Calculated properties

WScBaNaO$_6$ (space group F$\bar{4}$3m, #216) / HSE / lowest ω$_{opt}$(Γ) (< 0 if imaginary): 36.73 cm-1
InAl3P3As (space group P3m1) / HISS / cell volume per atom: 22.1 Å³ per atom
InYAuAg (space group F-43m) / mBEEF / cell volume per atom: 20.8 Å³ per atom
Pt$_2$FeNb (space group P4/mmm, #123), using the NbZnPt$_2$ cell parameters / PET-OMat-S (machine-learned potential) / lowest ω$_{opt}$(Γ) (< 0 if imaginary): 63.23 cm-1
Mg6AgGa (space group I4/mmm) / SevenNet-0 (machine-learned potential) / lowest ω$_{opt}$(Γ) (< 0 if imaginary): 39.29 cm-1
CuCrSe2 (space group R3m) / r2SCAN+rVV10 (remark: doubtful: the gap is so narrow that the bands may be crossed or inverted) / calculated E$_{gap}$: 0.02 eV
Al$_2$GaPSb$_2$ (space group P3m1, #156), +1.2% biaxial strain parallel to (0001) / r²SCAN / cell volume per atom: 26.9 Å³ per atom
SnSi5Ge4 (space group Imm2) / GGA-PBEsol (remark: doubtful: the gap is so narrow that the bands may be inverted) / hole effective mass (harmonic mean over directions): 0.145 m₀
In4NP2As (space group Pm) / r²SCAN / density: 5.404 g/cm³ / mean nearest-neighbour distance: 2.378 Å / a-axis lattice constant: 6.612 Å / b lattice parameter: 4.028 Å / c-axis lattice parameter: 7.039 Å / conventional unit-cell parameter β: 90.38 degrees
Mg$_2$STe (space group I$\bar{4}$2d, #122) / GLLB-SC / calculated E$_{gap}$: 4.73 eV
Sr3Ag2Sn2P4 (space group P-3m1), on the lattice of Sr3Ag2Zn2P4 / HSE / calculated E$_{gap}$: 0.00 eV
AgMgAs (space group P4/nmm, #129) / GGA-PBEsol / lowest ω$_{opt}$(Γ) (< 0 if imaginary): 69.43 cm-1